Simulation summary

According to HSE06, an O vacancy near the interface of orthorhombic Hf0.5Zr0.5O2(100) on amorphous Al2O3 (5.9 Å into the orthorhombic Hf0.5Zr0.5O2 from interface 1, at a site bonded to 1 Hf + 2 Zr) (remark: one site in one model; shallow levels aren't counted; the defect moves or rebonds away from this site) has a favored charge state at EF = EV of orthorhombic Hf₀.₅Zr₀.₅O₂ of 2 e and a preferred charge state with EF at the bottom of the conduction band of orthorhombic Hf₀.₅Zr₀.₅O₂ of -2 e.